With PBEsol, we obtain for a neutral Ti vacancy in TiSnS4 (P2221) (24-atom cell) a mean outward shift of the defect site's first shell of neighbours of -0.517 Å and a largest shift of a host atom of 1.373 Å.